{"formula": "InTl4Br3I2", "sg": "#12", "xc": "r2SCAN+SOC", "remark": "doubtful: it includes the strain energy of another functional's geometry", "mixing enthalpy with respect to C2/m Tl5Br3I2 and C2/m In5Br3I2 [meV per atom]": 1.472}
{"formula": "In3Tl2Br3I2", "sg": "#12", "xc": "OFR2", "remark": "doubtful: it includes the strain energy of another functional's geometry", "mixing enthalpy with respect to C2/m Tl5Br3I2 and C2/m In5Br3I2 [meV per atom]": 0.707}